Calculated properties

compound & symmetry & system & theory & remark & formation energy [eV] \\
\hline
monoclinic ordered PbSn$_2$S$_{1.5}$Se$_{1.5}$ & Pm & neutral Se antisite on the Pb site (next to 5 S and 1 Se), 24-site supercell, all Δμ = 0 relative to the elemental phases & r²SCAN & doubtful: it includes the strain energy of another functional's geometry & 2.17 \\